compound  space group  case  measured  theory  remark  ΔH_f [eV per atom]
Pd2LaSi3  P6/mmm  -  -  r2SCAN meta-GGA  -  -0.6
W2Nb2Se7Te  Pm  -  -  PBE+D3(BJ)  -  -0.6
Sc3C2F  P-3m1  P-3m1-ordered, unlike-pair fraction 17%  -  DFT (PBEsol)  -  -1.1
NbZrHf2O8  C222  -  -  LAK  doubtful: it includes the strain energy of another functional's geometry  -3.5
MnPtCo2  Pmmm  -  -  DFT (PBEsol)  not the ground state  0.0
ReSnW2S8  P3m1  -  -  rVV10  -  -0.5
NbFeCdO5  C2/c  -  -  PBE+U  -  -2.1
ordered Ta1.5Nb0.5S5  Pmm2  -  -  DFT (PBE)  -  -0.6
NbHf2  P-3m1  -  -  DFT-LDA  doubtful: it includes the strain energy of another functional's geometry  0.2
rock salt ZrN  Fm-3m  -  formation enthalpy -365.5 kJ/mol, or -1.894 eV/atom (B1)  DFT (PBE)  -  -1.8
Zr3Ge2SiN8  Pm  -  -  DFT-LDA  doubtful: it includes the strain energy of another functional's geometry  -1.1
Mo3TiS7Se  P3m1  -  -  rev-vdW-DF2  doubtful: it includes the strain energy of another functional's geometry  -1.0
Pb3C2Ge  I-4m2  -  -  revPBE  -  0.8
AgCoGdB2  I-4m2  -  -  DFT (PBEsol)  -  -0.1
Be3HgS4  P3m1  -  -  PBE+D3(BJ)  doubtful: it includes the strain energy of another functional's geometry  -0.8
YSc2Al2As5  R3m  -  -  MACE-MPA-0 (machine-learned potential)  -  -0.8